DFT results

formula & space group & case & method & remark & result \\
\hline
zinc blende Si$_{0.5}$Ge$_{0.5}$ & - & Zr$_{\mathrm{Si}}$, an ordered alloy, in its lowest form at each charge & HSE06 & not checked against measurements & formation energy relative to the unstrained crystal at -1.5% hydrostatic volume strain, defect charge 0 56 meV; formation energy relative to the unstrained crystal at +1.5% hydrostatic volume strain, defect charge 0 -61 meV; E$_f$(ε) − E$_f$(0) for charge state q = 0, biaxial strain ε = -2% in the (001) plane, most favorable orientation 56 meV; E$_f$(ε) − E$_f$(0) for charge state q = 0, biaxial strain ε = +2% in the (001) plane, most favorable orientation -142 meV; formation energy at -1% strain under [110] uniaxial stress relative to the unstrained crystal, charge state 0, energetically most favourable orientation -41 meV; formation energy at +1% strain under [110] uniaxial stress relative to the unstrained crystal, charge state 0, energetically most favourable orientation -85 meV \\
clean TiN (100) facet & - & N,N-dimethylaniline adsorbed, 1.16 nm² cell, gas at 10 Pa & transition-state theory on rev-vdW-DF2//r²SCAN+rVV10 & not checked against measurements & log10(equilibrium coverage) of the molecularly adsorbed species at 250 °C, as a fraction of sites and with reactions neglected -3.6 \\
clean C54-TiSi$_2$(001) surface & - & reaction pyridine → C5H4N* + H* (by C-H scission), 1.57 nm² cell, gas at 10 Pa & transition-state theory on optB88-vdW//r²SCAN+rVV10 & r2SCAN+rVV10 missed its lab check on sticking probabilities; other bonds change too; the slab has a lower form & Arrhenius activation energy at 250 °C, relative to the adsorbed state 0.44 eV; log10(k/s⁻¹) from the adsorbed state at 250 °C 9.1; log10 of the reverse rate constant in s⁻¹ at 250 °C 7.2; log10 of the reaction probability at 250 °C 0.0 \\
F_O in a-InGaZnO$_4$ & - & at an O site originally bonded to Ga at 1.84 Å, Ga at 1.88 Å, Zn at 2.03 Å, Fermi level at the conduction band minimum, against ½F2 and ½O2 & r2SCAN & a learned potential made the glass; not checked against measurements; one site in one model & charged-state formation energy (q = +1) -0.72 eV \\
gaseous Ru(CO)(N2)⁻ & - & doublet, anion of: carbonyl(dinitrogen)ruthenium & ωB97X-D3(BJ) & - & Ru–C interatomic distance 1.840 angstrom; r(Ru-N) (center to ligand) 1.967 angstrom; C–Ru–N angle 179 deg \\
dissociation of adsorbed CH$_2$C into adsorbed CHC and an adsorbed H atom on Si-terminated MnP-type RhSi(011) (axes b < a < c) & - & - & RPBE//rev-vdW-DF2 & not checked against measurements & Δ$_r$E for separately adsorbed species 0.31 eV \\
CC(O)CHCO adsorbed on Co(0001) & - & - & r²SCAN+rVV10//rev-vdW-DF2 & the same calculation in rev-vdW-DF2 missed its lab check & formation energy (gas-phase references: CH$_4$, H$_2$O, H$_2$) 7.26 eV \\
amorphous HfO$_2$ film surface with an areal OH density of 6.7/nm² & - & reaction [C4H9O3P]H* + MoO2Cl2 → [C4H9O3P]MoOCl2(OH)* at a full inhibitor layer of butylphosphonic acid (bound by BuPO3H2 + OH* → PC4H10O3* + H2O; 3.3 per nm²), less one molecule per cell,, 1.19 nm² cell & rev-vdW-DF2//r²SCAN+rVV10 & not checked against measurements; one patch of a glass that a learned potential made & ΔE$_{TS}$ (vs. separated reactants) 0.49 eV; activation energy from the adsorbed state 1.32 eV; adsorbed-product state energy with respect to the isolated reactants -0.68 eV \\
oxygen at the Σ5 [001](210) symmetrical tilt grain boundary in fcc copper & - & interstitial, 7.0 solute atoms per nm² & r²SCAN + Landauer transport & this method missed its lab check on pure metals' clean boundaries & added area-specific resistance vs. the undoped boundary 1.11 fΩ m²; resistance–area product (RA) 1.26 fΩ m²; average probability of electron reflection 59.3 %; Landauer conductance per unit area 0.4714 ×10¹⁵ S/m² \\
aqueous cleavage of the Si-Si bond of Si(OH)-Si at a corner of a ten-atom cage cut from silicon and capped with H, as on a (111) face (a cluster model of silicon) by HF & - & 3 further explicit waters, etchant at 1 mol/L, associative path & PBE0-D3(BJ)/SMD//B3LYP-D4 & this method missed its lab check & ΔG$_{RC}$ relative to isolated reactants (T = 25 °C) 14.5 kJ/mol; Gibbs energy change from the separated reactants to the first intermediate (adduct) at 25 °C 63.0 kJ/mol; G$_{rel}$ of intermediate 2 after bond scission and attachment of a new group to the center (25 °C, reference: separated reactants) 85.6 kJ/mol; free energy at 25 °C of the third activated complex (2 hydrogen transfers) with the separated reactants taken as zero 82.4 kJ/mol; product-complex free energy at 25 °C, referenced to the free reactants -44.1 kJ/mol \\
an adlayer of CH3C on W(110) & - & 1.14 nm² cell & RPBE//rev-vdW-DF2 & the surface itself rearranges; a forced packing, past saturation & mean energy of formation per adsorbate from CH$_4$(g) and H$_2$(g) at 14.1 per nm² 3.78 eV \\
oxidative addition reaction RhCl(PF3) + H2 → RhH2Cl(PF3) in the gas phase & - & - & CCSD(T)//ωB97X-D3(BJ) & the same calculation in ωB97M-V missed its lab check on transition metals' reaction enthalpies & ΔH$_r$(T = 298 K) -145.1 kJ/mol \\
hydroxylated rutile SnO$_2$(110) with 4.7 terminal OH and 4.7 bridging OH per nm² & - & reaction O-H* + HfCl4 → O-HfCl3* + HCl (first ligand exchange), 1.29 nm² cell & r²SCAN+rVV10 & sensitive to the slab's thickness & zero-point correction to E$_{TS}$, with the separated reactants as the zero of energy -0.04 eV; ΔE$_{ZPE}$ of the overall reaction, from separated reactants to separated products -0.12 eV \\
bond scission of adsorbed Ta(CH$_3$)Cl that gives TaCl* and CH$_3$* on the Al-terminated (110) surface of Al$_3$Ta & - & - & r²SCAN+rVV10//rev-vdW-DF2 & the same calculation in rev-vdW-DF2 missed its lab check; the saddle has no imaginary mode on a rigid slab & intrinsic activation energy of the surface step, from the adsorbed reactant 0.81 eV \\
zinc blende BP & F$\bar{4}$3m, No. 216 & Al$_{\mathrm{i}}$, charge +3, no free-carrier scattering, 1e20 defects/cm³ & PBEsol (partly with r²SCAN force constants) + T-matrix and Boltzmann transport & the same calculation in r2SCAN missed its lab check on dopants that give free carriers; from a small supercell, whose images affect the defect strongly & phonon thermal conductivity at 300 K including only the defect's force-constant perturbation and not its mass 311 W m-1 K-1 \\
Ga$_2$O$_3$ (amorphous) & - & Ga atom (neighbours O at 1.84, 1.85 and 1.87 Å; nearest metal Ga at 2.73 Å; 1.8 Å from the defect) with the most spin in its sphere at an O vacancy holding one H (charge 0; as H on metal; the missing O was bonded to 3 Ga; nearest metals Ga at 1.7 Å, Ga at 1.8 Å, Ga at 1.9 Å, Ga at 3.3 Å and Ga at 3.3 Å) & r2SCAN & a learned potential made the glass; this form is never the stable one in HSE06 & s-projected atomic spin population (PAW sphere) 0.144 electrons; p spin population ρ$_p$ inside the atom's PAW sphere 0.122 electrons; d component of the site-projected spin magnetisation (PAW sphere) 0.007 electrons \\
substitutional N at the O site in a-InGaZnO with In:Ga:Zn = 3:2:1 & - & mean over sites, Fermi level at the conduction band minimum, against ½N2 and ½O2 & HSE06 & a learned potential made the glass; not checked against measurements, and a related check on crystals missed; a single hole may be bound too weakly & charged-state formation energy (q = 0) 4.67 eV \\
wurtzite GaN & P6$_3$mc, No. 186 & Ga$_{\mathrm{N}}$, charge 0, spin 1, about C3v symmetry, nucleus: Ga with 3 N at 1.96 to 1.97 Å and 1 Ga at 2.22 Å, 2.22 Å from the atom with the most spin & DD-PBE0 on HSE06 geometries & the isotropic part lacks core polarization & Fermi contact term for ⁶⁹Ga -74.2 MHz; ⁶⁹Ga anisotropic hyperfine parameter b (A∥ = a + 2b) -1.17 MHz \\
bare α-quartz SiO2(0001), closed by siloxane bridges & - & reaction Hf(NEtMe)4 → Hf(NEtMe)3* + NEtMe* (dissociative adsorption), 1.44 nm² cell & HSE06-D3(BJ)//r²SCAN+rVV10 & not checked against measurements & energy of adsorption before reaction, with negative values for bound states -0.94 eV; reaction energy for the lowest-energy site found, from separated reactants to product 2.05 eV \\
ZrTe3 & P21/m & r2SCAN structure, axes b < a < c & HSE06 + Boltzmann transport with a constant mean free path & the same calculation in r2SCAN missed its lab check; without dispersion, so weakly bound layers or chains may lie too far apart; a component's sign depends on the scattering that is assumed; so anisotropic that a polycrystal's value can lie far from the mean; numerically unsure, as it hardly conducts in one direction & ordinary ⟨R$_H$⟩ (295 K, B → 0, orientation average) -42.6 ×10⁻¹⁰ m³/C \\
Me3Al adsorbed on Si(100)-(2×1) terminated by one Cl on each dimer atom & - & coverage 0.85 per nm², intact & RPA@PBEsol//r²SCAN+rVV10 & not checked against measurements; counts from the monomer, though the vapour can be largely dimers; at best metastable, as a reacted form is lower in r2SCAN+rVV10 & binding energy to the surface (negative if bound) -0.28 eV \\
a free-standing (001) film of 6 cation layers cut from monoclinic (P21/c) ZrO2 & - & with 2 H2O taken up on each face per 27 Å² cell & one-shot HSE06 on r²SCAN+rVV10 orbitals and geometries & not checked against measurements; sensitive to the arrangement of H & ΔIP vs. bare film (bulk VBM reference, mean of both surfaces) -1.23 eV \\
reaction Mo(N(CH3)2)4(g) + 8/3 NH3(g) → Mo(s) + 10/3 N2(g) + 8 CH4(g) & - & - & ωB97M-V with measured sublimation enthalpies & this method missed its lab check & enthalpy of reaction at 298 K -6.03 eV \\
yttrium-doped wurtzite Al$_{0.67}$Sc$_{0.33}$N (8.33% of cation sites) & - & (0001) film at +3% biaxial strain, one quasi-random Al28Sc16Y4N48 cell & LDA & not checked against measurements & static relative permittivity ε$_r$ normal to c at constant strain 10.91; clamped static relative permittivity along the c axis 20.86 \\